First-principles data

- alpha-GaPO4 (P3121): DFT-r2SCAN formation energy -2.30 eV per atom; vs measured: formation enthalpy = -1413 kJ/mol (trigonal)
- MoAlGe (No. 22), (101) slab: DFT-r2SCAN work function 4.66 eV
- Hf₃SnO₈ (No. 2): r2SCAN+rVV10 bulk modulus 197 GPa
- BiIrSe (P213), neutral Se vacancy: DFT-r2SCAN change of the net moment by a vacancy 0.00 μB
- Li₃Rh₂Ga (No. 70): DFT-r2SCAN shear modulus 24 GPa, Young's modulus 66 GPa
- Na₂ReBr₆ (No. 148): r2SCAN+rVV10 shear modulus 9 GPa, Young's modulus 22 GPa
- Bi₂InTe₄ (No. 166): r2SCAN+rVV10 elongation of the equilibrium shape 1, flatness of the equilibrium shape 2.15, share of the equilibrium shape on its main form of face 45 %, mean surface energy of the equilibrium shape 0.28 J/m², formation energy of a 5 nm particle -0.197 eV per atom, sphericity of the equilibrium shape 0.83
- HfZr₂N (No. 36), (010) slab: DFT-r2SCAN adsorption energy of H by r2SCAN -1.205 eV